Compound & Symmetry & Method & Result \\
\hline
GaLa$_{2}$Pd$_{4}$Sn$_{3}$ & P$\bar{4}$m2, tetragonal & r2SCAN & electrons per atom (filled shells, Sn 5p) 2.7; band centre from the Fermi level (filled shells, Sn 5p) -2.75 eV \\
AtBr$_{5}$Li$_{6}$ & C2/m, monoclinic & r2SCAN & electrons per atom (filled shells, At 6p) 5.7; band centre from the valence band top (filled shells, At 6p) -0.88 eV; electrons per atom (filled shells, Br 4p) 5.7; band centre from the valence band top (filled shells, Br 4p) -2.15 eV \\
NbNi6In & P4/mmm & r2SCAN & electrons per atom (filled shells, Nb 4d) 4.4; band centre from the Fermi level (filled shells, Nb 4d) -3.56 eV; electrons per atom (filled shells, Ni 3d) 8.9; band centre from the Fermi level (filled shells, Ni 3d) -2.06 eV; electrons per atom (filled shells, In 5s) 1.3; band centre from the Fermi level (filled shells, In 5s) -6.86 eV \\
Ga$_{2}$O$_{7}$Sr$_{4}$ & P2$_{1}$/c, monoclinic & r2SCAN & electrons per atom (filled shells, Ga 4s) 0.5; band centre from the valence band top (filled shells, Ga 4s) -4.81 eV; electrons per atom (filled shells, Ga 4p) 0.8; band centre from the valence band top (filled shells, Ga 4p) -2.51 eV; electrons per atom (filled shells, O 2p) 5.2; band centre from the valence band top (filled shells, O 2p) -1.30 eV \\
Ba$_{3}$O$_{9}$Rh$_{2}$Zr & P6$_{3}$/mmc, hexagonal & r2SCAN & electrons per atom (filled shells, Ba 5p) 5.9; band centre from the Fermi level (filled shells, Ba 5p) -11.65 eV; electrons per atom (filled shells, Rh 4d) 7.0; band centre from the Fermi level (filled shells, Rh 4d) -3.66 eV; electrons per atom (filled shells, Zr 4d) 1.9; band centre from the Fermi level (filled shells, Zr 4d) -4.03 eV \\
NbW$_{5}$ & Cmmm, orthorhombic & r2SCAN & electrons per atom (filled shells, Nb 4d) 4.3; band centre from the Fermi level (filled shells, Nb 4d) -2.72 eV; electrons per atom (filled shells, W 5d) 4.9; band centre from the Fermi level (filled shells, W 5d) -2.88 eV \\
Br$_{6}$MgMn & P$\bar{3}$1m, trigonal & r2SCAN+U+rVV10 & electrons per atom (filled shells, Mn 3d) 5.2; band centre from the valence band top (filled shells, Mn 3d) -4.25 eV; electrons per atom (filled shells, Br 4p) 5.4; band centre from the valence band top (filled shells, Br 4p) -1.91 eV \\
Mn3Pt5 & Cmmm & r2SCAN & electrons per atom (filled shells, Mn 3d) 5.5; band centre from the Fermi level (filled shells, Mn 3d) -3.11 eV; electrons per atom (filled shells, Pt 5d) 9.1; band centre from the Fermi level (filled shells, Pt 5d) -3.41 eV \\
Sb8Te9 & R-3m & r2SCAN+rVV10 & electrons per atom (filled shells, Sb 5s) 1.9; band centre from the Fermi level (filled shells, Sb 5s) -9.42 eV; electrons per atom (filled shells, Sb 5p) 2.9; band centre from the Fermi level (filled shells, Sb 5p) -4.06 eV; electrons per atom (filled shells, Te 5s) 1.9; band centre from the Fermi level (filled shells, Te 5s) -11.69 eV \\
Zr3Mn2 & C2/c & r2SCAN & electrons per atom (filled shells, Zr 4d) 3.2; band centre from the Fermi level (filled shells, Zr 4d) -1.65 eV; electrons per atom (filled shells, Mn 3d) 5.6; band centre from the Fermi level (filled shells, Mn 3d) -2.80 eV \\
CuPd$_{9}$Y$_{2}$ & P4/mmm, tetragonal & r2SCAN & electrons per atom (filled shells, Y 4d) 2.0; band centre from the Fermi level (filled shells, Y 4d) -2.89 eV; electrons per atom (filled shells, Pd 4d) 9.3; band centre from the Fermi level (filled shells, Pd 4d) -2.59 eV; electrons per atom (filled shells, Cu 3d) 9.8; band centre from the Fermi level (filled shells, Cu 3d) -2.03 eV \\
Fr4AmO5 & C2 & r2SCAN & electrons per atom (filled shells, Am 6d) 1.7; band centre from the valence band top (filled shells, Am 6d) -3.12 eV; electrons per atom (filled shells, Am 5f) 5.8; band centre from the valence band top (filled shells, Am 5f) -1.89 eV; electrons per atom (filled shells, O 2p) 4.8; band centre from the valence band top (filled shells, O 2p) -2.12 eV \\